Formula	Symmetry	System	Functional	Remark	Result
amorphous 3:2:1 indium-gallium-zinc oxide	-	In atom (with a share of the trapped electrons; neighbours O at 2.04, 2.08, 2.18 and 2.24 Å; H at 2.27 Å; nearest metal In at 2.97 Å; 2.27 Å from the defect) at an O vacancy holding one H (charge -1; as H on metal; the missing O was bonded to 1 In, 2 Ga and 1 Zn; nearest metals Ga at 1.8 Å, Ga at 2.2 Å, In at 2.5 Å, Ga at 3.0 Å and Zn at 3.2 Å)	HSE06 on r2SCAN geometries	such values missed their lab check, which had only other elements; a learned potential made the glass; it may ionize in a larger cell; metals trap two of the electrons, and in HSE06 such forms are almost never as stable as charge +1; includes a lasting rearrangement of the glass; the sign means little, as η is near 1	¹¹⁵In nuclear quadrupole coupling constant (C_Q) -357 MHz; electric-field-gradient (EFG) asymmetry η 0.86
bare RuAl(110)	-	ordered monolayer of the carboxylic acid C13H26O2 (R-COOH → RCOO* + ½ H2, R = dodecyl), 5.32 molecules per nm², 2 per cell	optB88-vdW on rev-vdW-DF2 geometries	not checked against measurements; r2SCAN+rVV10's magnetism here may be an artefact; noisy by about 0.05 eV	surface work function prior to functionalisation 4.91 eV
H/Si(110) surface, H-covered everywhere but the reaction site	-	reaction Si3H8(g) → SiH(SiH3)2* + H* (dissociative adsorption) at two top atoms that face each other across a trough (bare Si and bare Si), lateral cell area of 1.25 nm²	rev-vdW-DF2//r2SCAN+rVV10	not checked against measurements	energy of adsorption before reaction, with negative values for bound states -0.54 eV; energy of the product relative to the separated reactants -2.58 eV
adsorbate-free TiN(100)	-	one impact of a neutral 35 eV Ar atom, normally incident, offset 0.1 Å from the centre of the widest interatomic gap at the top, straight-line path 1.40 Å from an outermost N and 1.58 Å from a second outermost N, Ts = 0 K	PBEsol molecular dynamics	not checked against measurements; one trajectory, not a mean	Ar kinetic energy after reflection 7.28 eV; Ar energy retention on reflection 20.8 %
α-cristobalite SiO2(101) with 4.9 single silanols per nm²	-	reaction O-H* + SiF4 → O-SiF3* + HF (first ligand exchange), 1.63 nm² cell	rev-vdW-DF2//r2SCAN+rVV10	r2SCAN+rVV10 missed its lab check on barriers	activation energy Ea measured from the adsorbed state 0.77 eV; ΔETS (vs. separated reactants) 0.52 eV; activation barrier for the reverse reaction, starting from the adsorbed products 0.71 eV; overall energy barrier including desorption (largest rise from any state to a subsequent one) 0.77 eV
bare NiAl(110)	-	ordered monolayer of the phosphonic acid C11H25O4P (R-PO(OH)2 → RPO3H* + ½ H2, R = 11-hydroxyundecyl), 4.33 molecules per nm², 1 per cell	rev-vdW-DF2	-	no. of gauche bonds in tails 0 per cell; ⟨N_bonds⟩ (molecule–surface) 2 per molecule; average O–Al bond length (molecule–surface) 1.90 angstrom
a-HfO2/a-In2O3 stack	-	In atom (bonded to 5 O at 2.08 to 2.19 Å; 2.3 Å from the defect's centre; 1.3 Å into the amorphous In2O3 from the interface) at an O vacancy (charge +2; 2.6 Å into the amorphous In2O3 from the interface) in a stack	HSE06 ΔSCF	atoms' shifts narrowly missed their lab check; one small model of the interface; includes a wider rearrangement of the stack	In 3d CLS vs. mean BE inside defect-free a-In2O3 0.42 eV
ZrB2 (zirconium diboride)	P6/mmm, No. 191	diffusion of interstitial Cd	r²SCAN	-	q_Bader(Cd) at the transition state -0.30 e; magnetic moment of Cd at the transition state 0 Bohr magnetons; relaxation volume at the saddle point 29.2 Å³; shortest Cd-B interatomic distance at the saddle point 1.91 angstrom; shortest Cd-Zr interatomic distance at the saddle point 2.37 angstrom
gas-phase oxidative addition Rh(hfac)(CO)2 + CH3CH2I → Rh(C2H5)(hfac)I(CO)2	-	hfac: hexafluoroacetylacetonate	r2SCAN-D4//ωB97X-D3(BJ)	the same calculation in ωB97M-V missed its lab check on activation energies; backside and radical paths weren't searched	Δ‡H at 298 K (singlet PES, referenced to separated reactants) 110.3 kJ/mol
MoN (molybdenum mononitride)	Pnma, No. 62	Pt on the N site (PtN)	r²SCAN	-	partial charge on platinum from Bader analysis -0.98 e; Pt magnetic moment 0 Bohr magnetons; relaxation volume ΔV_rel 15.3 Å³; d_min(Pt-Mo) 2.41 angstrom; d_min(Pt-N) 2.87 angstrom
hexagonal gallium(III) nitride	-	N-Al pair (N_{i}–Al_{Ga}), charge +1, Cs symmetry, local vibrational mode: the 4th highest of 6, shared by the defect's Al and N, in a phonon gap	r²SCAN	-	fraction of the mode's kinetic energy localized on the defect's N atom 0.32; normalised kinetic energy distribution (KED) weight in the mode for a neighbouring N atom 1.27 Å away from the defect's N 0.27; fraction of the mode's kinetic energy localized on the defect's Al atom 0.20; fractional contribution to the mode kinetic energy from a Ga neighbour 1.97 Å away from the N of the defect 0.08; vibration angle of the defect's N atom with respect to the c-axis 80 degrees
Os (osmium)	P6_3/mmc, No. 194	In on a lattice site (InOs)	RPBE on r2SCAN geometries	not checked against measurements	solution energy of In relative to bulk In 2.25 eV